DFT results

At the r2SCAN + SOC level, the indium chromium fluoride InCrF$_6$ (R$\bar{3}$) shows an orbital contribution to the Cr magnetic moment with spins oriented along the c axis of -0.028 μB and a Cr orbital magnetic moment (spin quantization axis along a) of -0.028 μB.

At the r2SCAN+rVV10 shifted to the HSE06 gap level, the lanthanum scandium telluride LaScTe$_3$ (Pnma) shows a long-wavelength index of refraction of 3.19, an ε$_∞$ of 10.2, a n(589 nm) of 4.05, a Δn(λ → ∞) of 0.123, a Δn at 589 nm of 0.221 and an optical absorption edge at 1 μm⁻¹ (direct transitions only) of 1.60 eV.

At the r2SCAN+rVV10 level, the thallium lanthanum plutonium selenide Tl$_3$LaPu$_2$Se$_6$ (C2/m) shows a net magnetic moment μ of 0.00 μB per atom.

According to DFT (r2SCAN), the dysprosium nickel boride Dy$_2$Ni$_3$B$_6$ (Cmmm) has a mean Bader effective charge Q$_B$ of Dy of 1.72 e, a mean Bader effective charge Q$_B$ of Ni of -0.13 e and a mean Bader effective charge Q$_B$ of B of -0.51 e.

According to DFT (r2SCAN), the gold indium antimonide Au$_3$In$_2$Sb (Cmcm) has a g(E$_F$) of 0.31 per eV per atom.

According to DFT (r2SCAN), the Fe-Ir-Al compound FeIr$_2$Al$_8$ (Immm) has a net magnetic moment μ of 0.00 μB per atom.

At the DFT (r2SCAN) level, LiAuSb (F-43m) shows a g(E$_F$) of 0.40 per eV per atom.

According to DFT (r2SCAN), the Y-Mg-Sn compound YMg$_2$Sn$_2$ (P4/mmm) has a reflectivity for light of wavelength 450 nm of 53 %, a reflectivity for light of wavelength 550 nm of 59 %, a reflectivity for light of wavelength 633 nm of 58 % and a reflectivity for light of wavelength 650 nm of 59 %.

At the DFT (r2SCAN) level, the Ca-Pd-Sn compound Ca$_2$Pd$_3$Sn (R$\bar{3}$m) shows a ⟨V$_{Bader}$⟩(Ca) of 14.1 Å^3, a ⟨V$_{Bader}$⟩(Pd) of 23.4 Å^3 and a ⟨V$_{Bader}$⟩(Sn) of 23.1 Å^3.

According to r2SCAN+rVV10, the cesium indium antimonide Cs$_3$InSb$_2$ (Ibam) has a m$_e$* of 0.22 m0.

At the DFT (r2SCAN) level, the cobalt palladium phosphide Co$_2$PdP (Cmcm) shows a μ_Co of 1.17 μB, a μ_Pd of 0.05 μB and a μ_P of -0.04 μB.

According to r2SCAN shifted to the HSE06 gap, the lanthanum titanium sulfide La$_6$Ti$_3$S$_{14}$ (P3) has a refractive index at 589 nm (E ⊥ c) of 2.53 and a real part of the refractive index for E ∥ c at 589 nm of 2.71.